Computed values

PBEsol gives Pb2Sn4CdHgTe8 [Fmmm] a volume per atom of 31 Å³ per atom.

r2SCAN predicts that the (10-10) facet of Sc2BiSe [R-3m] (film thickness 4.6 Å) has a surface energy γ of 0.7 J/m².

r2SCAN gives the (1 0 0) facet of RbLiCl2 [P4/nmm] (film thickness 11.8 Å) a surface energy γ of 0.2 J/m².

optPBE-vdW predicts that a neutral Ga-on-Sc antisite in ScNi4Ga [Cmmm] (supercell of 36 atoms) has an average DOS within approximately ±0.4 eV of the Fermi level of 0.706 states/eV per atom.

r2SCAN gives a neutral native Al interstitial in BaZnAl3 [I4mm] (supercell of 45 atoms) a maximum host-atom displacement of 1.988 Å.

vdW-DF3-opt1 predicts that the (0 0 1) facet of CsAgTeS3 [P21/c] (film thickness 12.2 Å) (remark: doubtful: it includes the strain energy of another functional's geometry) has a surface energy γ of 0.6 J/m².

MACE-MPA-0 (machine-learned potential) gives Sr2ScZrO6 [P21/c] a bulk modulus K of 122 GPa.

LDA gives a neutral Hg-on-Zn antisite in MgHg2ZnTe4 [R3m] (32-atom cell) a calculated occupied-unoccupied gap of 0.000 eV.

HSE06 predicts that Mg-site Au (site 2 of 3) in Mg3HgZn2S6 [Cm] (site fraction 1/9) has a substitutional energy of 4.5 eV.

HSE06 gives Br-site S (site 1 of 2) in Tl2PdFBr3 [Amm2] (site fraction 1/12) (remark: doubtful: it includes the strain energy of another functional's geometry) a substitutional energy of 2.1 eV.

PET-MAD-S 1.6 (machine-learned potential) predicts that TiNb2Mo5 [I4/mmm] has a Hill shear modulus of 63.48 GPa, an E_Hill of 168.0 GPa, a stiffness matrix element C11 of 271.6 GPa, a stiffness matrix element C12 of 102.5 GPa, a stiffness matrix element C13 of 103.2 GPa and a stiffness matrix element C33 of 265.0 GPa.

HSE06 predicts that RuCoCuAl [F-43m] has an average DOS within approximately ±0.2 eV of the Fermi level of 0.298 states/eV per atom, a spin polarisation of the electronic states near the Fermi level of -23.20 % and a largest local spin magnetic moment μ_spin of 1.761 Bohr magnetons.

PBEsol gives a nanosheet of WMoS2Se2 (remark: doubtful) an ionization energy of 5.9 eV.

HSE06 gives RaAs2O6 [P-31m] an average electron effective mass of 0.39 m_0.

r2SCAN predicts that Y2FeIrGa4 [Amm2] (remark: not the ground state) has a lattice constant a of 6.645 Å, a b lattice parameter of 4.230 Å and a unit cell dimension c of 10.27 Å.

r2SCAN predicts that the (100) surface of BeZn4S5 [I-4m2] (7.4 Å film) (remark: doubtful: it includes the strain energy of another functional's geometry) has a surface energy γ of 0.5 J/m².

r2SCAN gives Ga-site Zn in ZrAuGaSn [Pmmm] (site fraction 1/8) a substitutional energy of 0.0 eV.

PBEsol gives FrRb2TaTe4 [I-42m] a volume per atom of 44 Å³ per atom.

rVV10 gives a nanosheet of WMo3Se4Te4 [Cm] (2 layers thick) (remark: doubtful) an ionization energy of 5.5 eV.

PET-OMat-S (machine-learned potential) predicts that the (11-20) facet of MgAu2ZnAl [P3m1] (film thickness 6.7 Å) has a surface energy γ of 0.8 J/m².

r2SCAN gives Ag3In [I4/mmm] a lattice constant a of 4.196 Å and a unit cell dimension c of 8.330 Å.

HSEsol gives Ba2Pt2InPbGe4 [P4mm] a calculated band gap Eg of 0.0 eV.

LC-ωPBE predicts that Ba2MgF6 [P-3m1] has a calculated largest eigenvalue gap in the neighborhood of the Fermi level of 15.31 eV and a calculated occupied-unoccupied gap of 15.31 eV.

PET-MAD-S 1.6 (machine-learned potential) gives Sn-site Ga (next to 3 Ge and 1 Sn) in Sn5SiGe6 [P1] (site fraction 1/10) a substitutional energy of -0.3 eV.